Calculated properties

The reaction C4H10N* → C4H9N + H* at a full inhibitor layer of butylamine (bound by BuNH2 → C4H10N* + ½ H2; 5.6 per nm²) on clean TiN(100) surface (1.78 nm² cell) was studied in r2SCAN+rVV10, where its dTS(C–H) of the bond cleaved in the reaction equals 1.97 angstrom, its dTS(N–Ti) of the bond cleaved in the reaction equals 2.13 angstrom, its lower limit of the transition-state imaginary frequency equals 296 cm⁻¹ and its zero-point energy change from the reactant state to the transition state equals -0.13 eV.
The reaction RuCp2 → C10H9Ru* + H* (by C-H scission; RuCp2 = bis(cyclopentadienyl)ruthenium) on bare Co(0001) (0.84 nm² cell) was studied in r2SCAN+rVV10, where its dTS(C–H) of the bond cleaved in the reaction equals 1.44 angstrom, its lower limit of the transition-state imaginary frequency equals 816 cm⁻¹ and its zero-point correction to the activation energy measured from the separated reactants equals -0.29 eV.
The reaction Co(iPr-amd)2 → C16H33CoN4* + H* (by C-H scission; Co(iPr-amd)2 = bis(N,N'-diisopropylacetamidinato)cobalt) on bare copper(111) (1.48 nm² cell) was studied in r2SCAN+rVV10, where its dTS(C–H) of the bond cleaved in the reaction equals 1.71 angstrom, its lower limit of the transition-state imaginary frequency equals 737 cm⁻¹ and its zero-point correction to the activation energy measured from the separated reactants equals -0.16 eV.
Within r2SCAN+rVV10, the reaction Ru(acac)3 → C15H20O6Ru* + H* (by C-H scission; Ru(acac)3 = tris(acetylacetonato)ruthenium) on clean TiSi2(001) with the C54 structure (1.57 nm² cell) (remark: crowded by its periodic images; other bonds change too; the slab has a lower form) is found to have a dTS(C–H) of the bond cleaved in the reaction of 1.70 angstrom, a lower limit of the transition-state imaginary frequency of 505 cm⁻¹ and a zero-point correction to the activation energy measured from the separated reactants of -0.18 eV.
The reaction Ni(dmap)2 → C10H23N2NiO2* + H* (by C-H scission; Ni(dmap)2 = bis(1-dimethylamino-2-propoxo)nickel) on bare ruthenium(0001) (1.57 nm² cell) was studied in r2SCAN+rVV10, where its dTS(C–H) of the bond cleaved in the reaction equals 1.46 angstrom, its lower limit of the transition-state imaginary frequency equals 984 cm⁻¹ and its zero-point correction to the activation energy measured from the separated reactants equals -0.26 eV.
The reaction HfCp(NMe2)3 → C11H22HfN3* + H* (by C-H scission; HfCp(NMe2)3 = (cyclopentadienyl)tris(dimethylamido)hafnium) on clean NiAl(110) surface (0.92 nm² cell) was studied in r2SCAN+rVV10, where its dTS(C–H) of the bond cleaved in the reaction equals 1.47 angstrom, its lower limit of the transition-state imaginary frequency equals 744 cm⁻¹ and its zero-point correction to the activation energy measured from the separated reactants equals -0.09 eV.
Within r2SCAN+rVV10, the reaction Ru(dmbd)(CO)3 → C9H9O3Ru* + H* (by C-H scission; Ru(dmbd)(CO)3 = tricarbonyl(2,3-dimethylbutadiene)ruthenium) on bare W-terminated WC(0001) (0.88 nm² cell) (remark: crowded by its periodic images) is found to have a dTS(C–H) of the bond cleaved in the reaction of 1.64 angstrom, a lower limit of the transition-state imaginary frequency of 1025 cm⁻¹ and a zero-point correction to the activation energy measured from the separated reactants of -0.26 eV.
Within r2SCAN+rVV10, the reaction CoCp(CO)2 → C7H4CoO2* + H* (by C-H scission; CoCp(CO)2 = dicarbonyl(cyclopentadienyl)cobalt) on bare molybdenum(110) (1.12 nm² cell) is found to have a dTS(C–H) of the bond cleaved in the reaction of 1.47 angstrom, a lower limit of the transition-state imaginary frequency of 900 cm⁻¹ and a zero-point correction to the activation energy measured from the separated reactants of -0.32 eV.
The reaction Hf(NMe2)4 → C8H23HfN4* + H* (by C-H scission, on the surface's metal atoms; Hf(NMe2)4 = tetrakis(dimethylamido)hafnium) on pristine tetragonal W2N(001) adopting the β-Mo2N structure (1.46 nm² cell) was studied in r2SCAN+rVV10 (remark: the slab has a lower form), where its dTS(C–H) of the bond cleaved in the reaction equals 1.53 angstrom, its lower limit of the transition-state imaginary frequency equals 1015 cm⁻¹ and its zero-point correction to the activation energy measured from the separated reactants equals -0.04 eV.
Within r2SCAN+rVV10, the reaction Hf(OiPr)4 → C12H27HfO4* + H* (by C-H scission; Hf(OiPr)4 = tetraisopropoxohafnium) on bare Pt(111) (1.67 nm² cell) (remark: its electronic state is in doubt) is found to have a dTS(C–H) of the bond cleaved in the reaction of 1.41 angstrom, a lower limit of the transition-state imaginary frequency of 247 cm⁻¹ and a zero-point correction to the activation energy measured from the separated reactants of -0.21 eV.